Calculated properties

- rhombohedral GaS (space group #166): AMSET (on r2SCAN's bands) electron mobility (μe) in the PD 92.2 cm²/(V s), photodiode hole mobility μh 69.0 cm²/(V s)
- β-GeSe2 (space group #14): AMSET (on r2SCAN's bands) electron mobility (μe) in the PD 19.5 cm²/(V s), photodiode hole mobility μh 9.6 cm²/(V s)
- tetragonal Ba2TeF2 (space group #139): AMSET (on r2SCAN's bands) electron mobility (μe) in the PD 8.7 cm²/(V s), photodiode hole mobility μh 5.8 cm²/(V s)
- monoclinic CsNbCl6 (space group #15), wavelength: 330, thickness: 2000, diameter: 50, bias: 3, gap: HSE06, bands: semilocal: AMSET (on r2SCAN's bands) electron mobility (μe) in the PD 0.6 cm²/(V s), photodiode hole mobility μh 0.3 cm²/(V s)